Within EAM (force field), Fe7Co5NiPt intermetallic (Amm2, No. 38) (remark: doubtful: the cell and its end members may not have kept one structure) is found to have an energy of mixing from Fe7Co5Ni2 and Fe7Co5Pt2 in the Cmmm structure of -2.678 meV/atom.